Computed values

Ni3Si (Pm-3m), L1_2 structure, uniaxial tension along [100], all other stress components relaxed
functional: DFT (r2SCAN)
remark: run without spin, though a magnetic state lies lower at the highest stress
interatomic distance for the most elongated Ni–Ni neighbor pair under 0% tensile strain: 2.448 Å
interatomic distance for the most elongated Ni–Ni neighbor pair under 1% tensile strain: 2.457 Å
interatomic distance for the most elongated Ni–Ni neighbor pair under 2.5% tensile strain: 2.470 Å